| Crystal | Symmetry | System | Method | Remark | Result |
|---|---|---|---|---|---|
| beta-silicon nitride | P6₃/m, no. 176 | point defect O_N, nitrogen site having 3 silicon neighbours, mean distance 1.73 Å, excess of spin-up over spin-down worth 0 μB at charge +1 and 1 μB at charge 0 | HSE06 + one-dimensional multiphonon theory | one charge is never the lowest (negative U); one vibration describes it poorly; from an extrapolated curve; other routes probably dominate; such values missed their lab check badly, and real capture can be far faster | direct multiphonon capture cross-section at 300 K (electron capture at charge +1) 1.7e-18 cm²; direct multiphonon capture cross-section at 150 K (electron capture at charge +1) 2e-22 cm²; direct multiphonon capture cross-section at 450 K (electron capture at charge +1) 5.3e-17 cm²; direct multiphonon capture coefficient at 300 K (electron capture at charge +1) 2.4e-11 cm³/s; activation energy of the capture cross-section near 300 K (electron capture at charge +1) 0.26 eV |
| TS(RhCl(CO) + H₂O → RhH(OH)Cl(CO), gas-phase oxidative addition) | - | on the singlet surface | ωB97X-D3(BJ) | - | magnitude of the imaginary frequency 1014 cm-1; total Hirshfeld charge on the first reactant's atoms 0.13 e |
| pristine Al(111) | - | C atom (in CH3; bonded to 3 H, and to Al of the surface) of the adsorbed product of the step SiMe3* → SiMe2* + Me* (earlier: SiMe3(NMe2) dissociates at its bond to NMe2), adsorbate coverage of 0.91 per nm² | r²SCAN ΔSCF on r²SCAN+rVV10 geometries | its lab check passed, but had no case like this; the product may have lower forms | core-level C 1s binding energy (from the Fermi level, calibrated to one measured line) 283.49 eV |
| cubic boron nitride | - | point defect N_B, charge +2, atom: N with 4 N at 1.52 Å, part of the defect | r²SCAN ΔSCF | such values missed their lab check | core-level N 1s binding-energy shift (relative to the perfect crystal) 8.11 eV; initial-state part of the N 1s shift (relative to the perfect crystal) 9.20 eV; final-state (screening) part of the N 1s shift (relative to the perfect crystal) -1.09 eV |
| TiSi (titanium monosilicide) | Pnma, no. 62 | point defect Ni_Ti | DFT-r2SCAN | not checked against measurements | formation energy relative to that of Ni's most stable site (extreme Ti-rich limit, where a native defect costs no energy) 4.36 eV; formation energy relative to that of Ni's most stable site (extreme Si-rich limit, where a native defect costs no energy) 0.00 eV; formation energy relative to that of Ni's most stable site (chemical potentials midway between their two extremes) 0.85 eV |
| gas-phase reaction ZrCl4(NCMe) → ZrCl4 + MeCN | - | NCMe: acetonitrile | CCSD(T)//PBE0-D3(BJ) | not checked against measurements | bond dissociation enthalpy at 298 K 66.3 kJ/mol |
| F/Si(100)-(2×1) (1 ML, one F per dimer atom) | - | Si atom (bonded to 3 C and N) of intact adsorbed SiMe3(NMe2), adsorbate coverage of 0.85 per nm² | PBEsol ΔSCF on r²SCAN+rVV10 geometries | not checked against measurements | core-level Si 2p3/2 binding-energy shift (relative to Si bonded to N and 3 C in gaseous SiMe3(NMe2)) 1.31 eV |
| reaction AlH2(dmap)* → AlH(dmap)* + H* on Cu(111) | - | dmap: 1-dimethylamino-2-propoxide | r²SCAN+rVV10//rev-vdW-DF2 | the same calculation in rev-vdW-DF2 missed its lab check | activation barrier from the adsorbed reactant 0.00 eV; energy of the transition state relative to the gas-phase reactant -2.12 eV |
| gaseous GeF4(NHMe2) | - | name: (dimethylamine)tetrafluorogermanium | ωB97X-D3(BJ) | - | largest F-Ge-N angle 180 degrees |
| gas-phase DI process [AlBr₃]2 + e⁻ → AlBr₃ + AlBr₃⁺ + 2 e⁻ | - | - | CCSD(T)//ωB97X-D3(BJ) | not checked against measurements | thermochemical threshold energy at 0 K 11.72 eV |
| amorphous Ga₂O₃ | - | H atom (neighbours Ga at 1.54 Å (which has 3 O), Ga at 1.93 Å (4 O); nearest O at 2.38 and 2.50 Å) at an O vacancy holding one H (charge 0; as H on metal; the missing O was bonded to 3 Ga; nearest metals Ga at 1.4 Å, Ga at 1.8 Å, Ga at 2.6 Å, Ga at 3.4 Å and Ga at 3.5 Å) | HSE06 on r²SCAN geometries | a learned potential made the glass; this form is never the stable one in HSE06 | net s spin on the atom (in its PAW sphere) 0.001 electrons |
| H⁺ release on reaction of aqueous [MoOF₅]⁻ with H₂O to form [MoOF₅(OH)]²⁻ | - | - | DLPNO-CCSD(T)/CBS//B3LYP-D4 plus ωB97M-V/SMD solvation with no outer waters and a literature proton hydration energy | the same calculation in ωB97M-V/SMD missed its lab check; the method's mean absolute error on like measurements is 4.4 log units | pKa at 25 °C 14.2 |
| α-quartz GeO2 | P3121 | N on O's site, charge +1, spin 1, about C1 symmetry, nucleus: Ge with 3 O at 1.71 to 1.73 Å and 1 N at 1.93 Å, 1.93 Å from the atom with the most spin | DFT-HSE06 | a lower, rearranged state exists; the isotropic part lacks core polarization | isotropic ⁷³Ge hyperfine coupling a 9.19 MHz; axial ⁷³Ge hyperfine coupling b (A∥ = a + 2b) 0.30 MHz |
| gaseous HfF4(PMe3) | - | name: tetrafluoro(trimethylphosphine)hafnium | ωB97X-D3(BJ) | - | zero-point energy 3.346 eV |
| HfZrO4 | Pc | C on O's site next to a vacancy of O, polar orthorhombic phase, Hf and Zr in alternate (001) planes, charge +1, spin 1/2, on the O site with 2 Hf and 2 Zr at a mean 2.19 Å and the O site with 2 Hf and 2 Zr at a mean 2.19 Å, about C1 symmetry, nucleus: Zr with 6 O at 2.06 to 2.37 Å and 1 C at 2.45 Å, 2.45 Å from the atom with the most spin | r²SCAN on HSE06 geometries | this charge is never the stable one; the isotropic part is numerically unsure by about 3 MHz; the isotropic part lacks core polarization; in a test radical the isotropic part was over 25% off the all-electron value | isotropic ⁹¹Zr hyperfine coupling a -20.1 MHz |
| β-ZrF4(100) | - | reaction ZrCl3* + F* → Zr vacancy + ZrFCl3(g) at a top Zr atom (originally bonded to 6 F), 1.54 nm² cell | HSE06-D3(BJ)//r²SCAN+rVV10 | not checked against measurements; a state may be metastable | desorption energy of the etch product 2.62 eV |